Q: What does PET-OMat-S (machine-learned potential) give for As1 Hf2 Mg2 Sb1 in Cmcm ((001) biaxial strain, ε$_∥$ = +1%, ε$_⊥$ = 0)?
A: The strain energy E$_s$ is 2.361 meV atom⁻¹ and the average in-plane stress (σ$_{xx}$ + σ$_{yy}$)/2 (tensile > 0) is 1.680 GPa.

Q: What does BEEF-vdW give for Cu1 F6 Ge1 in P$\bar{3}$ (remark: doubtful: it includes the strain energy of another functional's geometry)?
A: The E$_f$ is -1.93 eV atom⁻¹.